[PBEsol] germanium dioxide (GeO2) in Pna21, (010)-oriented surface, 10.8 Å thick film: surface energy = 1.47 J/m²
[BEEF-vdW] Ti2RhGa3 in P63/mmc, Ge substituting for Ga (11-fold site), 1 in 18: density of states within about 0.4 eV of the Fermi level = 0.596 states/eV per atom
[BLYP] magnesium cadmium telluride (MgCdTe2) in Cm, (010)-oriented surface, 6.9 Å thick film: calculated smallest direct gap = 2.095 eV
[PBEsol] intermetallic InGa4Al in C2/m (remark: without LO-TO splitting): top optical phonon = 237 cm⁻¹
[r2SCAN+D3(BJ)] W3NbS2Se6 in Imm2, Ga incorporated on the W sublattice (Ga_W) (next to 6 Se), 1 in every 6 substituted: substitution energy = 3.66 eV
[HSE06+D3(BJ)] VMo3S6Se2 in Imm2, As incorporated on the Se sublattice (As_Se), 1 in every 4 substituted: density of states within about 0.4 eV of the Fermi level = 0.290 states/eV per atom
[LDA] Al5InSb2As4 in Pm: energy of mixing from InAl5Sb6 and InAl5As6 in the Pm structure = 33.55 meV/atom
[r2SCAN+D3(BJ)] zirconium tin selenide (Zr4SnSe10) in C2/m, 2D slab, layer count 2: ionization potential = 6.07 eV